formula, space group, system, theory, remark, result
Ti interstitial in a-Al₃O₃N, -, "q = +2, EF = Eg/2 above the VBM, average of the lowest-energy sites of all cells", r²SCAN, not checked against measurements; a learned potential made the glass, incorporation energy with respect to bulk Ti 0.00 eV; E_sol (ref. free Ti atom) -4.65 eV
AuAl₂ (purple plague), Fm3̄m, "one S atom captured by the Au monovacancy, S adjacent to 8 Al, relative to the defect-free crystal and gas-phase S₂, pure Au as reservoir for the removed Au", RPBE on rescaled r2SCAN geometries, not checked against measurements, energy of solution ΔE_sol (ZPE not included) 1.24 eV; energy of solution corrected for zero-point vibrations using r2SCAN frequencies 1.24 eV
MoC (molybdenum monocarbide), P6̄m2, point defect Tiᵢ, r²SCAN, not checked against measurements; it pushes an atom of Mo off its site, E_sol(Ti) vs. bulk Ti 7.18 eV
MoN (molybdenum mononitride), Pnma, "point defect Cd_N, chemical potentials bounded by the elemental phases or spontaneous vacancy formation, competing compounds not considered", PBEsol on r2SCAN geometries, "not checked against measurements; the perfect host can distort, which makes this less sure", "defect formation energy of dissolved Cd, Mo-rich chemical potentials, bulk Cd reference 7.35 eV; defect formation energy of dissolved Cd, N-rich chemical potentials, bulk Cd reference 8.42 eV"
Ni₂Si (dinickel silicide), Pnma, "point defect Na_Ni, lowest of the nonequivalent sites, elemental-reference or zero-vacancy-energy bounds for the rich limits, equilibrium with other compounds disregarded", RPBE on r2SCAN geometries, not checked against measurements, "defect formation energy of dissolved Na, Ni-rich chemical potentials, bulk Na reference 2.62 eV; defect formation energy of dissolved Na, Si-rich chemical potentials, bulk Na reference 1.85 eV"
RuTi, Pm-3m, "Y on Ti's site, rich limits set by the pure elements or spontaneous vacancies, ignoring other compounds", PBEsol on r2SCAN geometries, not checked against measurements, "defect formation energy of dissolved Y, Ru-rich chemical potentials, bulk Y reference 0.33 eV; defect formation energy of dissolved Y, Ti-rich chemical potentials, bulk Y reference 1.84 eV"
CuAl₂ (copper dialuminide), I4/mcm, point defect Sb_Al, PBEsol on r2SCAN geometries, not checked against measurements, dissolution energy of Sb with elemental bulk Sb and Al as reference states 0.67 eV
W2C, P-31m, "La on W's site, rich limits set by the pure elements or spontaneous vacancies, ignoring other compounds", optB86b-vdW on r2SCAN geometries, not checked against measurements, "defect formation energy of dissolved La, W-rich chemical potentials, bulk La reference 2.96 eV; defect formation energy of dissolved La, C-rich chemical potentials, bulk La reference 2.88 eV"